First-principles data

LiInTe2 (I-42d) / Boltzmann equation in r2SCAN+rVV10 / share of the lattice thermal conductivity that is tunnelling between modes at 300 K by the Boltzmann equation in r2SCAN 1.55 % / ratio of the best direction's lattice thermal conductivity to the worst's at 300 K by the Boltzmann equation in r2SCAN 1.33 / lattice thermal conductivity in its worst direction at 300 K by the Boltzmann equation in r2SCAN 3.96 W/(m K) / mean width of the phonons, as a share of their frequency, at 300 K by the Boltzmann equation in r2SCAN 1.33 % / mean lattice thermal conductivity in r2SCAN with dispersion forces at 300 K 4.4 W/(m K)